Calculated properties

Hf3SiO8 [P-43m] was studied in HSE06, where its calculated bandgap equals 6.06 eV.

Within HSE06, CuAlGeS4 [I-4] is found to have a calculated bandgap of 2.94 eV.

In2BiAs [P-4m2] was studied in r²SCAN+rVV10, where its calculated bandgap equals 0.00 eV.

GaBe2CuTe4 [I-42m] was studied in r²SCAN+rVV10, where its calculated bandgap equals 1.06 eV.

Within HSE06, Hg2AgBS4 [Pmn21] is found to have a calculated bandgap of 1.70 eV.

In2MgN2 [R-3m] was studied in HSE06, where its calculated bandgap equals 1.00 eV.

ordered In0.5Al0.5O [Pna21] was studied in HSE06, where its calculated bandgap equals 2.00 eV.

Sr2Cu(AsO4)2 [C2/m] was studied in r²SCAN+U, where its calculated bandgap equals 2.53 eV.